Computed values

crystal, case, method, remark, energy change on moving the solute from its most stable site in bulk W to this site (negative if bound) [eV]
interstitial carbon at the asymmetric Σ27 grain boundary (1 -4 1)/(-11 -4 5) in body-centred cubic tungsten (35.4° misorientation), "site at rank 70 of 77 in descending stability according to a machine-learned interatomic potential, solute atoms per area 0.78 nm⁻²", RPBE, not checked against measurements, -0.22